Computed values

crystal, system, functional, remark, "shortest Ga–H distance between the molecule and an inhibitor (Ga in the molecule, H in the inhibitor) [Å]", height of the precursor Ga atom above the topmost heavy atom of the undisturbed layer [Å], adsorbate net charge from Bader analysis [e]
clean TiN(100), "trimethylgallium adsorbed on a full inhibitor layer of butanethiol (bound by BuSH → C4H9S* + ½ H2; 5.6 per nm²), slab cell with a surface area of 1.78 nm²", r2SCAN+rVV10, its electronic state is in doubt; the reference layer relaxed to a lower form, 2.43, 2.8, -0.01